{"compound": "AlCl6Sc", "space_group": "R3, No. 146", "method": "DFT-LDA", "average volume per atom [Å³/atom]": 22.2}
{"compound": "Ru3Co", "space_group": "P63/mmc", "method": "GGA-PBEsol", "average volume per atom [Å³/atom]": 12.5}
{"compound": "SrCaMg2Ag4", "space_group": "Pmm2", "method": "GGA-PBEsol", "average volume per atom [Å³/atom]": 23.5}
{"compound": "Ge3Ni2SnSr2", "space_group": "Cm, No. 8", "method": "GGA-PBEsol", "average volume per atom [Å³/atom]": 20.4}
{"compound": "Ag3GeMg4", "space_group": "R-3m, No. 166", "method": "r²SCAN", "average volume per atom [Å³/atom]": 18.2}
{"compound": "AgAs4AuIn2", "space_group": "P-1, No. 2", "method": "r²SCAN", "average volume per atom [Å³/atom]": 22.6}
{"compound": "TeSe3O8", "space_group": "Pm", "method": "HSE06+D3", "average volume per atom [Å³/atom]": 15.0}
{"compound": "Al3CuMo2", "space_group": "P63/mmc, No. 194", "method": "GGA-PBEsol", "average volume per atom [Å³/atom]": 13.8}
{"compound": "C4CoNb3", "space_group": "Pm-3m, No. 221", "method": "HSE", "average volume per atom [Å³/atom]": 10.6}
{"compound": "As2CuLaMg", "space_group": "P3m1, No. 156", "method": "r²SCAN", "average volume per atom [Å³/atom]": 22.3}
{"compound": "CrNi4", "space_group": "I4/m, No. 87", "method": "MEAM (force field)", "average volume per atom [Å³/atom]": 11.1}
{"compound": "AsCu2GaSe4", "space_group": "I-42m, No. 121", "method": "PET-OMat-S (machine-learned potential)", "average volume per atom [Å³/atom]": 23.8}